Computed values

Calculations on a neutral Ta-on-In antisite defect (Ta_In) in indium tantalate in Pnc2 (24 atoms per supercell, pure elements as reference) with WC (remark: doubtful: it includes the strain energy of another functional's geometry) yield a formation energy of -1.19 eV.
Calculations on neutral H in an interstitial position (H_i) in antiperovskite Co3PdN (35 atoms per supercell, pure elements as reference) with vdW-DF-cx (remark: doubtful: it includes the strain energy of another functional's geometry) yield a formation energy of -0.16 eV.
Calculations on a neutral Pd-on-Sc antisite in ScPd2Ni in P4/mmm (32-atom cell, from the pure elements) with DFT (LDA) (remark: doubtful: it includes the strain energy of another functional's geometry) yield a formation energy of 3.49 eV.
With hybrid DFT (HSE06), we obtain for a neutral Sn vacancy defect (Vac_Sn) in CaIrSn in P31m (27 atoms per supercell, pure elements as reference) (remark: doubtful: it includes the strain energy of another functional's geometry) a formation energy of 2.60 eV.
With DFT (PBEsol), we obtain for a neutral Zn vacancy defect (Vac_Zn) (site 1 of 2) in MgCdZn6O8 in P3m1 (32 atoms per supercell, pure elements as reference) a formation energy of 5.56 eV.
With MACE-MPA-0 (machine-learned potential), we obtain for a neutral P-on-In antisite defect (P_In) in In2Ga2PAs3 in P-4m2 (32 atoms per supercell, pure elements as reference) a formation energy of 1.65 eV.
Calculations on a neutral Ge vacancy defect (Vac_Ge) in La2Cu3Ge in Fmmm (36 atoms per supercell, pure elements as reference) with DFT (r2SCAN) yield a formation energy of 2.26 eV.
Calculations on neutral N in an interstitial position (N_i) in Mg14InSn in P4/mmm (32 atoms per supercell, pure elements as reference) with hybrid DFT (HSE06) (remark: doubtful: it includes the strain energy of another functional's geometry) yield a formation energy of -1.30 eV.
Calculations on a neutral Mg vacancy defect (Vac_Mg) (site 2 of 3) in Mg5MnS6 in C2/m (36 atoms per supercell, pure elements as reference) with MACE-MPA-0 (machine-learned potential) yield a formation energy of 2.68 eV.
Calculations on a neutral Mo vacancy in WMo2S6 in Cm (36-atom cell, from the pure elements) with PET-OMat-S (machine-learned potential) (remark: doubtful: it includes the strain energy of another functional's geometry) yield a formation energy of 6.03 eV.
With DFT (PBEsol), we obtain for neutral F in an interstitial position (F_i) in Mg3Zn4S7 in Cm (42 atoms per supercell, pure elements as reference) a formation energy of -2.17 eV.
With DFT (PBEsol), we obtain for a neutral O interstitial in ZrTa2AlC2 in P63/mmc (48-atom cell, from the pure elements) a formation energy of -3.67 eV.
With DFT (PBEsol), we obtain for a neutral Sb vacancy defect (Vac_Sb) (site 4 of 4) in GaAl5Sb6 in Pmm2 (48 atoms per supercell, pure elements as reference) (remark: doubtful) a formation energy of 3.12 eV.
With MACE-MPA-0 (machine-learned potential), we obtain for a neutral Ag vacancy defect (Vac_Ag) in Pd6AgSb in P4/mmm (32 atoms per supercell, pure elements as reference) a formation energy of 1.28 eV.
With DFT (PBEsol), we obtain for a neutral Ca-on-Sn antisite defect (Ca_Sn) in Ca2ZnSn in P4/mmm (32 atoms per supercell, pure elements as reference) a formation energy of 1.84 eV.
Calculations on a neutral S vacancy defect (Vac_S) in ordered ZrS0.4Se1.6 in C2/m (30 atoms per supercell, pure elements as reference) with r2SCAN+D3(BJ) yield a formation energy of 4.02 eV.
Calculations on a neutral La vacancy defect (Vac_La) in La2ScPt3Si4 in P-4m2 (30 atoms per supercell, pure elements as reference) with PET-OMat-S (machine-learned potential) yield a formation energy of 4.43 eV.
Calculations on a neutral Si vacancy defect (Vac_Si) (site 4 of 7) in ordered Ge0.5625Si0.4375 in Pmm2 (32-atom cell, Ge-rich growth conditions) with hybrid DFT (HSE06) (remark: doubtful: it includes the strain energy of another functional's geometry) yield a formation energy of 3.27 eV.
Calculations on a neutral Al-on-Co antisite defect (Al_Co) in Sc2CoAl3 in P6_3/mmc (36 atoms per supercell, pure elements as reference) with MS-PBEl (remark: doubtful: it includes the strain energy of another functional's geometry) yield a formation energy of 0.52 eV.
With MACE-MPA-0 (machine-learned potential), we obtain for a neutral Al interstitial (Al_i) in ordered In0.75Al0.25P in I-42m (32 atoms per supercell, pure elements as reference) a formation energy of 1.75 eV.
With DFT (r2SCAN), we obtain for a neutral Sc vacancy defect (Vac_Sc) (next to 8 Mg and 4 Sc) in Mg3Sc4Hf in P4/mmm (32 atoms per supercell, pure elements as reference) a formation energy of 1.61 eV.
Calculations on a neutral O vacancy defect (Vac_O) in PrZnSbO in P4/nmm (32 atoms per supercell, pure elements as reference) with DFT (PBEsol) yield a formation energy of 5.50 eV.
With DFT (r2SCAN), we obtain for a neutral Ge vacancy in Sc3ZnAl3Ge2 in P31m (27-atom cell, from the pure elements) a formation energy of 2.43 eV.
Calculations on a neutral Se interstitial (Se_i) in K2PbHfSe4 in P2/m (32 atoms per supercell, pure elements as reference) with r2SCAN+rVV10 yield a formation energy of 0.83 eV.